DFT results

Task: estimate the r2SCAN result for rock-salt InP (biaxially strained by +0.5% in the (110) plane).
Answer: density of states within about 0.2 eV of the Fermi level 0.508 states/eV per atom, mean Fermi velocity 7.018 10⁵ m/s, energy relative to the unstrained cell 0.534 meV/atom and mean in-plane stress, positive in tension 0.802 GPa

Q: What does SCAN give for Sc1 Si1 Zr2 (I-4m2) (lattice parameters set to ScZr2Al values)?
A: The density of states within about 0.2 eV of the Fermi level is 1.086 states/eV per atom and the mean Fermi velocity is 2.592 10⁵ m/s.

Q: What does PBEsol give for C4 Ta1 Zr3 (Pm-3m) (lattice parameters set to TaTi3C4 values)?
A: The density of states within about 0.2 eV of the Fermi level is 0.218 states/eV per atom.

Q: What does PBEsol give for Co4 Pd1 Sc5 (P4/mmm)?
A: The density of states within about 0.2 eV of the Fermi level is 0.534 states/eV per atom, the shear modulus (Hill average) is 53.36 GPa, the Young's modulus (Hill average) is 140.8 GPa, the elastic constant C11 is 208.5 GPa, the elastic constant C12 is 74.44 GPa and the elastic constant C13 is 103.7 GPa.

Q: What does HSE06 give for Ca2 Rh3 Sb1 (R-3m)?
A: The density of states within about 0.2 eV of the Fermi level is 0.405 states/eV per atom, the shear modulus (Hill average) is 49.81 GPa, the Young's modulus (Hill average) is 130.8 GPa, the elastic constant C11 is 184.8 GPa, the elastic constant C12 is 57.71 GPa and the elastic constant C13 is 90.07 GPa.

Q: What does HSE06 give for Ge1 Nb1 W1 (P-62m)?
A: The density of states within about 0.2 eV of the Fermi level is 0.248 states/eV per atom.

Task: estimate the HSE06 result for HfNbV2C4 (Cmmm).
Answer: density of states within about 0.2 eV of the Fermi level 0.400 states/eV per atom

Task: estimate the optB88-vdW result for Cu4 Rh1 (I4/mmm).
Answer: density of states within about 0.2 eV of the Fermi level 0.790 states/eV per atom

Task: estimate the r2SCAN result for La1 Pt2 Sn1 (R-3m) (lattice parameters set to LaPt2Ga values).
Answer: density of states within about 0.2 eV of the Fermi level 0.550 states/eV per atom, mean Fermi velocity 6.331 10⁵ m/s, Drude plasma energy (mean over directions) 5.821 eV, Drude plasma energy (in the basal plane) 6.513 eV, Drude plasma energy (along c) 4.099 eV and resistivity times mean free path, ρλ (mean over directions) 10.88 10⁻¹⁶ Ω m²

Q: What does LDA give for As2 Au1 Ge1 (C2/m) ((010) biaxial strain, ε∥ = +1.5%, ε⊥ = 0)?
A: The density of states within about 0.2 eV of the Fermi level is 0.354 states/eV per atom and the mean Fermi velocity is 8.741 10⁵ m/s.

Task: estimate the HSE06 result for MgTaCu4 (F-43m).
Answer: density of states within about 0.2 eV of the Fermi level 0.477 states/eV per atom

Task: estimate the r2SCAN+rVV10 result for Al2 Cu1 Hf2 Ni3 (P-4m2).
Answer: density of states within about 0.2 eV of the Fermi level 0.582 states/eV per atom

Q: What does r2SCAN give for AlB2-type NbB2 (P6/mmm) (-1.6% biaxial strain in the (10-10) plane)?
A: The density of states within about 0.2 eV of the Fermi level is 0.313 states/eV per atom, the mean Fermi velocity is 8.799 10⁵ m/s, the energy relative to the unstrained cell is 9.728 meV/atom and the mean in-plane stress, positive in tension is -10.92 GPa.

Q: What does mBEEF give for Cd1 Cu1 (P-6m2)?
A: The density of states within about 0.2 eV of the Fermi level is 0.309 states/eV per atom and the mean Fermi velocity is 11.96 10⁵ m/s.

Q: What does LDA give for Bi1 Ga4 P3 (R3m)?
A: The density of states within about 0.2 eV of the Fermi level is 0.120 states/eV per atom.

Q: What does LDA give for ZrTaSnSe6 (P3m1)?
A: The density of states within about 0.2 eV of the Fermi level is 0.314 states/eV per atom.